Computed values

According to DFT (PBEsol), ordered BeSnP₁.₅As₀.₅ (C2) has an incompressibility of 75 GPa.
At the PET-MAD-S 1.6 (machine-learned potential) level, MgMoSe₄ (P2/c) shows a frequency of the lowest Γ-point optical mode (negative values denote imaginary frequencies) of 33.25 cm-1.
At the hybrid DFT (HSE06) level, CsInI3 (R-3) (-1.5% biaxial strain in the (0001) plane) shows a calculated electronic band gap of 0.00 eV.
According to GFN1-xTB (tight binding), ordered TaSi₂.₅Ge₁.₅C₂ (R3m) (1 GPa) has a calculated electronic band gap of 0.00 eV.
According to PET-OMat-S (machine-learned potential), PtAgIr6 (P4/mmm) has a formation energy from the elements of 0.27 eV/atom.
According to DFT-LDA, ZrFe₅B₂ (Immm) (ferromagnetic configuration) has a N(E) within ~0.2 eV of EF of 0.817 states/eV per atom, a spin polarisation in the vicinity of the Fermi level of -22.80 % and a maximum local spin moment of 1.663 μ_B.
At the DFT (r2SCAN) level, ordered Al₀.₈In₀.₂P₀.₄Sb₀.₆ (Imm2) shows a reciprocal of the direction-averaged inverse hole effective mass of 0.232 m0.
At the DFT (PBEsol) level, Cd₃SnZnTe₅ (R3m) shows a mass per unit volume of 7.197 g/cm³, a nearest-neighbor distance averaged over all atoms of 2.947 Å, a lattice parameter a of 4.219 Å, a c-axis length of 52.07 Å and a ⟨d⟩ from the Cd site to its 6 NNs of 3.004 Å.